Simulation summary

Crystal  Space group  Theory  Largest lasting moment of a d shell in the paramagnet [μB]  Largest instantaneous moment of a d shell [μB]  Mass enhancement of the quasiparticles
Co3RhNi2  P3m1  PBEsol+DMFT  0.847  1.648  2.168